At the DFT-PBEsol level, a W_Ta[0] center in TaW2Mo4 [I4mm] (35-atom cell) shows a density of states within about 0.4 eV of the Fermi level of 0.495 states/eV per atom.

At the N12 level, a Sc3Zn4Al2(001) slab [C2/m] (21.8 Å film) shows a density of states within about 0.2 eV of the Fermi level of 0.651 states/eV per atom.

At the DFT-PBEsol level, a CsCaBr3(100) slab [Cmcm] (8.6 Å film) shows a surface energy of 0.30 J/m2.

At the rev-vdW-DF2 level, a Rh3Si(101) slab [I4/mcm] (6.5 Å film) shows a density of states within about 0.2 eV of the Fermi level of 1.069 states/eV per atom.

At the DFT (r2SCAN) level, a Se_Al center in Rh2O3(II)-type Al2O3 (1 in 16) shows a net spin moment of the cell of 1 μB and a largest spin moment on one atom of 0.321 μB.

According to hybrid DFT (HSE06), Sn2NiF6 [P-3] has a volume of 16.0 Å³/atom.

According to SevenNet-0+D3(BJ) (machine-learned potential), a Ta_Zr center (site 4 of 4) in Sr4Zr4O11 [P1] (1 in 8) has a substitution energy of 1.71 eV.

At the HISS+SOC level, a V2MoFe(110) slab [Fm-3m] (4.1 Å film) (remark: doubtful: it includes the strain energy of another functional's geometry) shows a surface energy of 3.27 J/m2.